Computed values

Crystal; Symmetry; Case; Method; Remark; Result
NaAg₃ZrSe₃S; R3m; -; r2SCAN+rVV10; -; formation enthalpy -0.81 eV per atom
CuHg₂GaSe₄; I4̄; nickel on the gallium site, 1/5 substitution; r2SCAN; doubtful: the moment doesn't fit the electron count, so bands are partly filled on this k-mesh; calculated electronic gap between occupied and empty levels 0.000 eV